We ran PBEsol on a (110)-oriented film of MnGa (about 9 Å thick ({100} on the underlying cubic axes)) and found that its net magnetic moment μ is 1.20 μB per atom.
We ran PBE+D3(BJ) on a 2D sheet of BiTaS4 (space group Cm, No. 8) (2 layers) and found that its mean nearest-neighbor separation is 2.496 Å and its vertical distance between the top and bottom atoms is 9.225 Å.